{"formula": "AgNiPt2", "case": "(11-20) thin film, about 8 Å thick", "xc": "HSE12", "magnetic moment [μB per atom]": 0.52}
{"formula": "Ba2CaCr2O6", "sg": "I4/mmm", "case": "neutral Ba vacancy, 44-atom cell", "xc": "PBEsol", "net spin moment of the cell [μB]": 22, "largest spin moment on one atom [μB]": 2.247}